Within DFT (r2SCAN), Zr3CN2 (space group C2/m) (C2/m ordering, 50% unlike pairs) (remark: doubtful: it includes the strain energy of another functional's geometry) is found to have a relative energy vs. the C2/m ordering with 44% heteroatomic pairs of 1.443 meV/atom.
BaNi2GeAs (space group C2/m) (C2/m ordering, 56% unlike pairs) was studied in PET-OMat-S (machine-learned potential), where its relative energy vs. the C2/m ordering with 44% heteroatomic pairs equals -3.730 meV/atom.
Within DFT-PBEsol, the scandium indium nitride Sc2InN3 (space group C2/m) (C2/m ordering, 50% unlike pairs) (remark: doubtful: it includes the strain energy of another functional's geometry) is found to have a relative energy vs. the C2/m ordering with 44% heteroatomic pairs of 5.849 meV/atom.
Within DFT (r2SCAN), TaW2Mo intermetallic (space group C2/m) (C2/m ordering, 67% unlike pairs) is found to have a relative energy vs. the C2/m ordering with 44% heteroatomic pairs of -9.855 meV/atom.
TaNbW2 intermetallic (space group C2/c) was studied in WC (remark: doubtful: it includes the strain energy of another functional's geometry), where its relative energy vs. the C2/m ordering with 44% heteroatomic pairs equals -0.788 meV/atom.